{"formula": "bare TiO2(110) in the rutile structure", "case": "ordered monolayer of the phosphonic acid C11H26NO3P (R-PO(OH)2 → RPO3H* + H*, R = 11-aminoundecyl, H* on a surface anion)", "xc": "r²SCAN+rVV10 on rev-vdW-DF2 geometries", "remark": "not checked against measurements; sensitive to the slab's thickness; a small difference, which magnifies errors; at one density or more, protons moved, so the layer isn't quite the equation's product", "reaction energy per added molecule (on going from 2.61 to 3.49 per nm², negative if favourable) [eV]": -3.0}